{"formula": "α-GaN", "case": "As_N-B_Ga, charge +1, spin 1/2, about Cs symmetry, nucleus: Ga with 3 N at 1.92 to 1.93 Å and 1 As at 2.31 Å, 2.31 Å from the atom with the most spin", "xc": "PBEsol on HSE06 geometries", "remark": "the isotropic part lacks core polarization", "isotropic hf interaction constant a of ⁶⁹Ga [MHz]": -26.9, "dipolar hyperfine coupling T(⁶⁹Ga) (A∥ = A_iso + 2T) [MHz]": 3.87}